With rev-vdW-DF2, we obtain for orthorhombic Si2C3 [Imma] (remark: doubtful: the k-mesh, or the interpolation on it, may be too coarse) a density of states N(E) averaged over approximately EF ± 0.2 eV of 0.249 states/eV per atom.
With PET-OMAD-S+D3(BJ) (machine-learned potential), we obtain for tetragonal InGaAl2Sb4 [P-4m2] an E_form of 0.0 eV per atom.
With DFT (LDA), we obtain for monoclinic YInN2 [P2_1/m] a conduction-band effective mass of 0.13 m0.
Calculations on tetragonal ordered Zr0.5Ti0.5Se2 [P4/mmm] with DFT-PBEsol yield a density of states N(E) averaged over approximately EF ± 0.2 eV of 0.743 states/eV per atom, a spin polarization near the Fermi level of 69.31 % and a maximum local spin moment of 0.425 μB.